DFT results

Na₂MnInF₇ (space group Ima2) by r2SCAN meta-GGA -> highest spin magnetic moment among all atomic sites 4.600 Bohr magnetons
ZnY (space group Pm3̄m), same cell size and shape as MgY by DFT (PBEsol) -> N(E) within ~0.2 eV of E_F 1.132 states/eV per atom, Fermi-surface average of v_F 3.292 10⁵ m/s, orientationally averaged unscreened plasma frequency 4.059 eV, orientationally averaged ρλ figure of merit 12.31 10⁻¹⁶ Ω m²